First-principles data

According to DFT-r2SCAN, Pt3SbSe5 [R3] has a relative contribution of selenium p orbitals to the density of states at the Fermi energy of 60 %.
At the r²SCAN+rVV10 level, CuCd2InSe4 [Cm] shows a relative contribution of selenium p orbitals to the density of states at the Fermi energy of 48 %.
At the DFT-r2SCAN level, Na5Mg3Mn2Se10 [C2/m] shows a relative contribution of selenium p orbitals to the density of states at the Fermi energy of 95 %.
According to DFT-r2SCAN, Cs3Mo3Se4 [P6_3/m] has a relative contribution of selenium p orbitals to the density of states at the Fermi energy of 14 %.